Simulation summary

polar Pca2₁ Hf0.5Zr0.5O2 containing Mg on 6.25% of cation sites together with compensating O-site vacancies on 3.12% of O sites, polar-phase (001) in-plane lattice, ε∥ = -2%, this phase in its lowest-energy epitaxial orientation, single quasirandom Hf15Zr15Mg2O62 supercell | r2SCAN+rVV10 | effective coordination number of O 3.4 | average first-shell bond length of O 2.124 Å
Mg/Mo-codoped ZrO2 in the antipolar Pbca phase, 3.12 cation% Mg and 3.12 cation% Mo, fully relaxed, single Zr30MgMoO64 SQS | r2SCAN+rVV10 | effective coordination number of O 3.4 | average first-shell bond length of O 2.135 Å
polar orthorhombic (Pca21) Hf0.5Zr0.5O2 with Sr on 3.12% of the cation sites, compensating vacancies on 1.56% of the O sites and uncompensated vacancies on 3.12% of the O sites, stress-free, one quasi-random Zr16Hf15SrO61 cell | r2SCAN+rVV10 | effective coordination number of O 3.4 | average first-shell bond length of O 2.136 Å
rock salt ZnO with Li on 4.17% of the cation sites and B on 4.17% of the cation sites, stress-free, one quasi-random Zn44Li2B2O48 cell | r2SCAN+rVV10 | effective coordination number of O 5.1 | average first-shell bond length of O 2.019 Å
Ho-doped tetragonal (P42/nmc) Hf0.5Zr0.5O2 with Ho on 12.5% of cation sites and compensating vacancies on 3.12% of O sites, fully relaxed, single Hf14Zr14Ho4O62 SQS | r2SCAN+rVV10 | effective coordination number of O 3.5 | average first-shell bond length of O 2.165 Å
antipolar Pbca phase of Hf0.5Zr0.5O2 with Li substituted on 6.25% of the cation sites and 4.69% of the O sites vacant for charge compensation, fully relaxed, single Hf15Zr15Li2O61 SQS | r2SCAN+rVV10 | effective coordination number of O 3.4 | average first-shell bond length of O 2.127 Å
antipolar Pbca phase of Hf0.5Zr0.5O2 with Al substituted on 6.25% of the cation sites and 1.56% of the O sites vacant for charge compensation, polar-phase (001) in-plane lattice, ε∥ = +1%, this phase in its lowest-energy epitaxial orientation, single quasirandom Hf15Zr15Al2O63 supercell | r2SCAN+rVV10 | effective coordination number of O 3.3 | average first-shell bond length of O 2.123 Å
(Sr, W)-codoped t-HfO2 (P42/nmc) with dopants on 6.25% and 6.25% of cation sites, respectively, fully relaxed, single Hf28Sr2W2O64 SQS | r2SCAN+rVV10 (remark: the tetragonal cell is distorted, and is tetragonal only on average) | effective coordination number of O 3.1 | average first-shell bond length of O 2.109 Å